Simulation summary

* orthorhombic WV₇O₁₆ (space group Fmmm): r2SCAN crystallographic density Dx 5.50 g/cm^3, energy relative to the most stable decomposition products 11 meV per atom, atomization energy per atom 6.18 eV atom⁻¹, DOS at the Fermi level 0.36 per eV per atom
* monoclinic PtMgO₃ (space group C2/m): r2SCAN crystallographic density Dx 7.95 g/cm^3, energy relative to the most stable decomposition products 106 meV per atom, atomization energy per atom 4.67 eV atom⁻¹
* orthorhombic TiTl₂O₃ (space group Pnma): r2SCAN+U crystallographic density Dx 7.18 g/cm^3, energy relative to the most stable decomposition products -46 meV per atom
* orthorhombic Be₂Ge₅N₈ (space group Pnma): r2SCAN crystallographic density Dx 5.24 g/cm^3, energy relative to the most stable decomposition products 64 meV per atom, atomization energy per atom 4.77 eV atom⁻¹